compound  space group  case  method  result
ZrIrAl  P$\bar{6}$2m, no. 189  on the lattice of ZrIrSn  DFT (r2SCAN)  mean distance to the nearest neighbour 2.753 Å; mean distance from the Al site to its 4 nearest neighbours 2.705 Å
Ru$_{3}$Ni  Cmmm, no. 65  on the lattice of Fe3Ni  DFT (PBEsol)  mean distance to the nearest neighbour 2.367 Å; mean distance from the Ru site to its first shell of neighbours 2.550 Å
Au$_{2}$AsBi  I$\bar{4}$2d, no. 122  on the lattice of Tl2AsBi  DFT (r2SCAN)  mean distance to the nearest neighbour 2.756 Å; mean distance from the Au site to its 4 nearest neighbours 2.867 Å
Ti$_{3}$InN  Pm$\bar{3}$m, no. 221  +2.4% biaxial strain in the (111) plane, other dimensions held  DFT (r2SCAN)  mean distance to the nearest neighbour 2.299 Å; shortest distance from Ti to its first shell of neighbours 2.128 Å; longest distance from Ti to its first shell of neighbours 2.128 Å
ScTaFeGe2  C2/m  on the lattice of ScZrFeGe2  DFT (r2SCAN)  mean distance to the nearest neighbour 2.497 Å; mean distance from the Ta site to its 6 nearest neighbours 2.838 Å
VZr$_{3}$Se$_{5}$Te$_{3}$  P3m1, no. 156  on the lattice of VPt3Se5Te3  rVV10  mean distance to the nearest neighbour 2.682 Å; mean distance from the Zr site to its 6 nearest neighbours 2.742 Å
Rb$_{3}$NaAu$_{2}$Sb$_{2}$  Pm, no. 6  on the lattice of K3NaAu2Sb2  DFT (PBEsol)  mean distance to the nearest neighbour 3.035 Å; mean distance from the Rb site to its first shell of neighbours 3.760 Å
Cr$_{2}$W$_{5}$  C2/m, no. 12  +2.4% biaxial strain in the (010) plane, other dimensions held  DFT (r2SCAN)  mean distance to the nearest neighbour 2.692 Å; shortest distance from W to its first shell of neighbours 2.676 Å; longest distance from W to its first shell of neighbours 3.215 Å